3C-SiC [F-43m], Cl on C's site, charge +3, no free-carrier scattering, 1e20 defects/cm³ | PBEsol (partly with r2SCAN force constants) + T-matrix and Boltzmann transport (remark: the same calculation in r2SCAN missed its lab check on dopants that give free carriers; may not be converged in the phonon mesh; from a small supercell, whose images affect the defect strongly) | lattice thermal conductivity κL at room temperature in the mass-only approximation for defect scattering 350 W m⁻¹ K⁻¹